Calculated properties

formula; symmetry; case; functional; remark; result; experiment
YNiIr2Si2; Imma; -; r²SCAN; -; volume per atom 15.1 Å^3/atom; -
CoIrZnGa; F-43m, No. 216; 193Ir Mössbauer spectroscopy; r²SCAN; -; Ir isomer shift relative to Ir metal -0.28 mm/s; -
Zr3O3N2; Cm, No. 8; -; r2SCAN + SOC; -; "magnitude of the valence-band spin splitting 26 meV; conduction-electron spin splitting 0.00 meV"; -
C9H13N5O5; P21; -; r2SCAN+rVV10; -; energy separation between the two highest valence bands 0.00 eV; -
CuGe2SiAs4; Fmm2; -; r²SCAN; -; "optical dielectric constant (real part, 633 nm) 12; absorptive part ε_2 of the complex permittivity for 633 nm light 9.8"; -
Gd(OH)2Cl; Pnma, No. 62; -; r2SCAN+rVV10; -; ⟨μ_spin(Gd)⟩ including induced moments 7 μB; -
Mg12PtIn3; P4/mmm, No. 123; -; r²SCAN; -; "stiffness coefficient c11 74.5 GPa; stiffness coefficient c12 32.8 GPa; stiffness coefficient c13 42.5 GPa; stiffness coefficient c33 67.0 GPa; stiffness coefficient c44 28.5 GPa; stiffness coefficient c66 30.4 GPa"; -
Ba2NbO3N; Cmcm, No. 63; -; r²SCAN; -; "average net Bader charge per Ba atom 1.52 e; average net Bader charge per Nb atom 2.64 e; average net Bader charge per O atom -1.37 e; average net Bader charge per N atom -1.58 e"; -
K4Si23; Pm-3n; -; r²SCAN; -; "Si–Si nearest-neighbor distance 2.32 Å; K–Si nearest-neighbor distance 3.30 Å"; -
C14H8Br2F2O2; P2_1/c, No. 14; -; r2SCAN+rVV10; -; "number of electrons in occupied 2p states per C atom 2.7; carbon 2p band centre (filled states only, valence band top at zero) -4.87 eV; number of electrons in occupied 1s states per H atom 0.7; hydrogen 1s band centre (filled states only, valence band top at zero) -5.85 eV; number of electrons in occupied 2p states per O atom 4.2; oxygen 2p band centre (filled states only, valence band top at zero) -5.50 eV"; -
Li5CoH8; Cmmm; -; r2SCAN shifted to the HSE06 gap; -; "refractive index n_a at 589 nm 1.85; refractive index n along [010] at λ = 589 nm 1.83; refractive index along the c axis at 589 nm 1.85"; -
Pb2VO2(SeO3)2Cl; P21; -; r²SCAN; -; "n-type DOS effective mass 4.4 mₑ; effective density of states in the conduction band at 300 K 2.3e+20 per cm³; gap to the next-higher conduction band 0.71 eV; hole mass 4.3 mₑ; hole DOS effective mass 7.3 mₑ; VB effective density of states at 300 K 4.9e+20 per cm³"; -
NaIrPbH6; F-43m, No. 216; -; HSE; -; computed bandgap energy 2.94 eV; -
Na3Tl2TaSe6; C2/m; -; r2SCAN+rVV10; -; "optical dielectric constant (real part, 633 nm) 3.0; absorptive part ε_2 of the complex permittivity for 633 nm light 4.3"; -
Cu(SO2)2(PF6)2; Fdd2; -; r2SCAN shifted to the HSE06 gap; -; "refractive index n_a at 589 nm 1.49; refractive index n along [010] at λ = 589 nm 1.51; refractive index along the c axis at 589 nm 1.45"; -
CuAg2; P4/nmm; -; r²SCAN; -; "orbital-resolved DOS at E_F for Cu 3d (eV⁻¹ per Cu atom) 0.086; orbital-resolved DOS at E_F for Ag 4d (eV⁻¹ per Ag atom) 0.040"; -
Ba8As5Br; I-4; -; r2SCAN+rVV10; -; computed smallest direct gap 1.34 eV; -
Sc3Ir2Ga4; C2/m; -; r²SCAN; -; "ħω_p (intraband, unscreened) 3.78 eV; smallest principal Drude plasma energy ħω_p 3.40 eV; position of the lowest plasmon resonance 16.68 eV; percentage of solar radiation absorbed by an opaque slab 47 %; fraction of daylight transmitted by a 10-nm-thick film 26 %; width of the photon-energy range with hyperbolic dispersion 0.00 eV"; -
CrRu3; P6_3/mmc, No. 194; -; r²SCAN; -; "absorptive part of the interband relative permittivity at 3 eV 36; absorptive part of the interband relative permittivity at 5 eV 8.6"; -
Y3MgSc3Se8; R-3m, No. 166; -; r²SCAN; -; "zz component of the Sc electric-field-gradient tensor in its principal axis system -0.18 ×10²¹ V/m²; Sc quadrupolar asymmetry parameter η_Q 0.06; magnitude of the Sc quadrupole coupling constant 0.956 MHz; position of the highest-frequency peak in the scandium NQR spectrum 0.205 MHz"; -
Sc3Mn3Ge2Si; P-62m, No. 189; -; r²SCAN; -; "avg. Bader vol. (Sc) 11.4 Å³; avg. Bader vol. (Mn) 15.2 Å³; avg. Bader vol. (Ge) 25.5 Å³; avg. Bader vol. (Si) 21.4 Å³"; -
Ca5Rh2Sb; I4/mcm, No. 140; 121Sb Mössbauer spectroscopy; r²SCAN; -; antimony isomer shift referenced to InSb 1.01 mm/s; -
hexagonal Tb(OH)3; -; -; r²SCAN; 4f levels left out; "E above hull 0.0 meV/atom; density 5.74 g/cm3"; density = 5660 kg/m³ (hexagonal)
CsPuSeS; R3m, No. 160; -; r2SCAN+rVV10; -; volume per atom 32.0 Å^3/atom; -